Computed values

At the vdW-DF level, HfCrP (hafnium chromium phosphide) [P-62m, no. 189] shows an electronic density of states near the Fermi level (within about 0.4 eV) of 0.658 states/eV per atom. At the HISS level, intermetallic MoPtPd [Imm2, no. 44] shows a calculated bandgap of 0.00 eV. According to SCAN+rVV10, a neutral As vacancy (site 7 of 7) in Ga₃Al₅PAs₇ [Pm, no. 6] (32-atom supercell, referenced to the pure elements) (remark: doubtful: it includes the strain energy of another functional's geometry) has a defect formation energy of 4.07 eV. According to MS1, MgCu2SiS4 [I-42m] has a hole effective mass (harmonic mean over directions) of 0.787 m_e. At the PET-MAD-S 1.6 (machine-learned potential) level, a neutral Se-on-Sn antisite defect in LaSnSe (lanthanum tin selenide) [P4/nmm, no. 129] (24-atom supercell, referenced to the pure elements) shows a defect formation energy of -1.31 eV. At the HSE06 level, a neutral P vacancy in Al₇P₂As₅ [Imm2, no. 44] (periodic cell with 28 atoms) shows a calculated width of the largest electronic gap close to EF of 0.739 eV, a calculated HOMO-LUMO energy gap ΔEHL of 0.410 eV, a total magnetization of the cell of 1 Bohr magnetons and a maximum local spin moment of 0.096 Bohr magnetons. According to r²SCAN+SOC, the (001) face of intermetallic Sc₃Au₂Ga₄ [C2/m, no. 12] (7.3 Å slab) has a calculated bandgap of 0.00 eV. According to PET-OMAD-S (machine-learned potential), Nb₅V₃C₃N₅ [P3m1, no. 156] has an elastic stiffness coefficient c44 of 164.5 GPa and a Poisson's ratio (Hill) of 0.243. According to HSE06, a Fe-for-Si substitution in Ag₂SiS₃ [Cmc2₁, no. 36] (substituted fraction x = 1/6) (remark: doubtful: the moment doesn't fit the electron count, so bands are partly filled on this k-mesh) has a calculated width of the largest electronic gap close to EF of 1.620 eV, a calculated HOMO-LUMO energy gap ΔEHL of 0.000 eV, a total magnetization of the cell of 4.506 Bohr magnetons and a maximum local spin moment of 3.751 Bohr magnetons. At the r²SCAN level, a neutral Ta-on-Pb antisite defect in Pb₂AlTaO₆ (lead aluminum tantalum oxide) [R-3, no. 148] (40-atom supercell, referenced to the pure elements) shows a defect formation energy of 2.94 eV. At the r²SCAN level, LaIr4Ge6 [I-42m] shows a lattice constant a of 6.690 Å, a c-axis lattice parameter of 8.940 Å, a density ρ of 11.15 g cm⁻³, an average distance from each atom to its closest neighbor of 2.501 Å and a minimum nearest-neighbour distance of 2.406 Å. At the HSE06 level, the (001) surface of Zr2N2O [C2/m] (12.2 Å film) shows an IP of 6.02 eV. According to PET-OMAD-S (machine-learned potential), the (100) face of intermetallic SrRhSn [P4/nmm, no. 129] (11.2 Å slab) has a surface energy γ of 0.74 J/m2. At the r²SCAN level, the (100) face of intermetallic SrLa₄Pt₄ [I4/m, no. 87] (9.5 Å slab) shows an average distance from each atom to its closest neighbor of 2.876 Å, a slab thickness d between the centres of the outermost atoms of 8.288 Å and a minimum nearest-neighbour distance of 2.818 Å. At the PBEsol level, a neutral As vacancy in SrAl₂As₂ (strontium aluminum arsenide) [P6₃/mmc, no. 194] (periodic cell with 40 atoms) shows an average outward breathing displacement of the defect's nearest neighbours of -0.170 Å and a maximum host-atom displacement of 0.171 Å. According to PBEsol, the (100) face of MgCu₂GeSe₄ [I-42m, no. 121] (5.7 Å slab) has an IP of 5.37 eV.